DFT results

Q: What does DFT-r2SCAN give for GeSi5 (No. 8) (+2.4% (001) biaxial strain) (remark: doubtful)?
A: The energy relative to the unstrained cell is 15.25 meV/atom.

Q: What does revPBE give for rutile tin dioxide (No. 136) (uniaxially strained by -1.5% along [001])?
A: The energy relative to the unstrained cell is 2.486 meV/atom and the uniaxial stress, positive in tension is -4.056 GPa.